With r²SCAN+rVV10, we obtain for Ba₆Pt₂AsI₃ (C2/m) a number of electrons in occupied 5p states per Ba atom of 6.0, an occupied Ba 5p band center relative to the Fermi level of -14.44 eV, a number of electrons in occupied 5d states per Pt atom of 9.5, an occupied Pt 5d band center relative to the Fermi level of -3.17 eV, a number of electrons in occupied 4s states per As atom of 1.8 and an occupied As 4s band center relative to the Fermi level of -9.93 eV. With r²SCAN+rVV10, we obtain for Rh(NH3)3Cl3 (P21/m) a number of electrons in occupied 4d states per Rh atom of 7.6, a normalized first moment of the occupied Rh 4d projected density of states about the VBM of -1.72 eV, a number of electrons in occupied 2p states per N atom of 4.2, a normalized first moment of the occupied N 2p projected density of states about the VBM of -6.42 eV, a number of electrons in occupied 1s states per H atom of 0.4 and a normalized first moment of the occupied H 1s projected density of states about the VBM of -7.28 eV. With r2SCAN, we obtain for Ti₆SnBi (Amm2) a number of electrons in occupied 6s states per Bi atom of 1.6, an occupied Bi 6s band center relative to the Fermi level of -12.29 eV, a number of electrons in occupied 6p states per Bi atom of 3.8 and an occupied Bi 6p band center relative to the Fermi level of -4.06 eV. Calculations on LaPdGa (Pnma) with r2SCAN yield a number of electrons in occupied 4s states per Ga atom of 1.2, an occupied Ga 4s band center relative to the Fermi level of -6.41 eV, a number of electrons in occupied 4p states per Ga atom of 2.0 and an occupied Ga 4p band center relative to the Fermi level of -2.29 eV. With r²SCAN+U+rVV10, we obtain for V3SeI3Br4 (P1) a number of electrons in occupied 4p states per Br atom of 5.4 and a normalized first moment of the occupied Br 4p projected density of states about the VBM of -3.05 eV. With r²SCAN+rVV10, we obtain for C18H15NO6 (P-1) a number of electrons in occupied 2p states per C atom of 2.7, a normalized first moment of the occupied C 2p projected density of states about the VBM of -4.18 eV, a number of electrons in occupied 1s states per H atom of 0.7, a normalized first moment of the occupied H 1s projected density of states about the VBM of -5.40 eV, a number of electrons in occupied 2p states per O atom of 4.4 and a normalized first moment of the occupied O 2p projected density of states about the VBM of -3.48 eV. With r2SCAN, we obtain for CdTeF6 (R-3) a number of electrons in occupied 2p states per F atom of 5.7 and a normalized first moment of the occupied F 2p projected density of states about the VBM of -3.94 eV. Calculations on Sc₃RuIn₃Si₂ (P-62m) with r2SCAN yield a number of electrons in occupied 5p states per In atom of 2.3, an occupied In 5p band center relative to the Fermi level of -3.57 eV, a number of electrons in occupied 3p states per Si atom of 3.2 and an occupied Si 3p band center relative to the Fermi level of -3.07 eV.